DFT results

PBEsol predicts that a neutral vacancy on the hafnium sublattice (V_Hf) (14-fold site) in Hf6FeSe2 (P31m) (27-atom cell, from the pure elements) has a defect formation enthalpy ΔH_f of 2.43 eV.

r2SCAN gives a neutral vacancy on the fluorine sublattice (V_F) in NaAgF2 (P63/mmc) (32-atom cell, from the pure elements) (remark: doubtful: it includes the strain energy of another functional's geometry) a defect formation enthalpy ΔH_f of 4.29 eV.

r2SCAN gives a neutral vacancy on the aluminum sublattice (V_Al) in D019 trititanium aluminide (24-atom cell, Al-rich) a defect formation enthalpy ΔH_f of 4.18 eV.

HSE06 gives neutral argon at an interstitial site (Ar_i) in CsTiO6I (P312) (27-atom cell, from the pure elements) a defect formation enthalpy ΔH_f of 0.91 eV.

r2SCAN predicts that a neutral Te interstitial in WMoS2Te2 (P-3m1) (48-atom cell, from the pure elements) (remark: doubtful: it includes the strain energy of another functional's geometry) has a defect formation enthalpy ΔH_f of 2.91 eV.

r2SCAN gives a neutral Cd-on-Pb antisite in Pb2CdSe2Te (P-3m1) (24-atom cell, from the pure elements) a defect formation enthalpy ΔH_f of 0.22 eV.

SevenNet-l3i5 (machine-learned potential) predicts that neutral scandium on the lanthanum site (Sc_La) in lanthanum scandate (LaScO3) (P-6m2) (45-atom cell, from the pure elements) has a defect formation enthalpy ΔH_f of -0.33 eV.

LDA gives a neutral vacancy on the copper sublattice (V_Cu) (6-fold site) in LaCu7O12 (Im-3) (40-atom cell, from the pure elements) (remark: doubtful: it includes the strain energy of another functional's geometry) a defect formation enthalpy ΔH_f of 4.17 eV.

HSE06 gives a neutral Ru-on-As antisite in CsRu2As2 (I4/mmm) (25-atom cell, from the pure elements) (remark: doubtful: it includes the strain energy of another functional's geometry) a defect formation enthalpy ΔH_f of 4.11 eV.

PET-OMAD-S (machine-learned potential) gives neutral rhodium on the aluminum site (Rh_Al) (next to 8 Rh) in Rh3PtAl4 (P4/mmm) (32-atom cell, from the pure elements) (remark: doubtful: it relaxed to a cell whose proportions differ from the given one's by over 8%) a defect formation enthalpy ΔH_f of 2.51 eV.

PBEsol predicts that a neutral vacancy on the copper sublattice (V_Cu) (site 4 of 5) in AuCu7Sn8 (P2/m) (32-atom cell, from the pure elements) has a defect formation enthalpy ΔH_f of 0.52 eV.

r2SCAN+D3(BJ) predicts that a neutral vacancy on the phosphorus sublattice (V_P) (site 2 of 4) in In3Al3P4As2 (P3m1) (36-atom cell, from the pure elements) (remark: doubtful: it includes the strain energy of another functional's geometry) has a defect formation enthalpy ΔH_f of 4.14 eV.

HSE06 gives neutral hydrogen at an interstitial site (H_i) in SnGe5Si8 (R3m) (42-atom cell, from the pure elements) (remark: doubtful: it includes the strain energy of another functional's geometry) a defect formation enthalpy ΔH_f of 1.57 eV.

rVV10 predicts that a neutral vacancy on the hafnium sublattice (V_Hf) in Hf3S5Te (P31m) (54-atom cell, from the pure elements) (remark: doubtful: the cell, or its vacuum, may be too small for this result) has a defect formation enthalpy ΔH_f of 6.22 eV.

MACE-MPA-0 (machine-learned potential) gives neutral hydrogen at an interstitial site (H_i) in La3SbO7 (Cmcm) (44-atom cell, from the pure elements) a defect formation enthalpy ΔH_f of 0.28 eV.

HSE06 gives a neutral At interstitial in Tl3OAt (P63/mmc) (30-atom cell, from the pure elements) (remark: doubtful: it includes the strain energy of another functional's geometry) a defect formation enthalpy ΔH_f of 1.60 eV.

PBEsol gives a neutral O vacancy (next to 3 Mg and 1 Pd) in Mg2PdO4 (Imma) (56-atom cell, from the pure elements) a defect formation enthalpy ΔH_f of 3.29 eV.

SevenNet-l3i5 (machine-learned potential) gives a neutral hydrogen self-interstitial (H_i) in Engel's salt (KMgH9C2O10) (46-atom cell, from the pure elements) a defect formation enthalpy ΔH_f of 2.60 eV.

BEEF-vdW gives a neutral vacancy on the platinum sublattice (V_Pt) (site 1 of 4) in Mn2Pt9Pd (P4/mmm) (48-atom cell, from the pure elements) (remark: doubtful: it includes the strain energy of another functional's geometry) a defect formation enthalpy ΔH_f of 1.16 eV.

PET-OMat-S (machine-learned potential) predicts that neutral tin on the lead site (Sn_Pb) in PbSnTe2 (Pmma) (32-atom cell, from the pure elements) has a defect formation enthalpy ΔH_f of 0.26 eV.

PBEsol predicts that a neutral vacancy on the cobalt sublattice (V_Co) (next to 12 Ni) in Co3Ni7 (C2/m) (30-atom cell, Ni-rich) has a defect formation enthalpy ΔH_f of 1.49 eV.

HSE06 gives neutral hydrogen at an interstitial site (H_i) in Mg14CrGa (P-6m2) (32-atom cell, from the pure elements) (remark: doubtful: it includes the strain energy of another functional's geometry) a defect formation enthalpy ΔH_f of 0.21 eV.

MACE-MPA-0 (machine-learned potential) predicts that a neutral Ni-on-Si antisite (next to 3 Co and 1 Ni) in Hf2CoNiSi2 (R3m) (24-atom cell, from the pure elements) has a defect formation enthalpy ΔH_f of 2.58 eV.

r2SCAN gives a neutral vacancy on the aluminum sublattice (V_Al) in Ba2MgAl2As4 (C2/m) (36-atom cell, from the pure elements) a defect formation enthalpy ΔH_f of 2.18 eV.